Simulation summary

* parallel bilayer of MgCl2 on H-MoTe2 sliding from AbA BcA to AbA CaB stacking, sites lettered from the bottom, anions in capitals, strained to a common lattice: HSE06-D3(BJ) on r²SCAN+rVV10 geometries (remark: not checked against measurements) change in the potential step ΔV = V(vacuum above) − V(vacuum below) -0.9 mV, reversible 2D polarisation P_⊥ (half the absolute change in perpendicular dipole moment per unit area) 0.004 pC/m
* parallel-aligned MoS2 bilayer undergoing in-plane interlayer translation from AbA BcB to AbA CaC registry, under a vertical pressure of 2 GPa, sites lettered from the bottom, anions in capitals: HSE06-D3(BJ) on r²SCAN+rVV10 geometries (remark: not checked against measurements) change in the potential step ΔV = V(vacuum above) − V(vacuum below) 155.0 mV, reversible 2D polarisation P_⊥ (half the absolute change in perpendicular dipole moment per unit area) 0.686 pC/m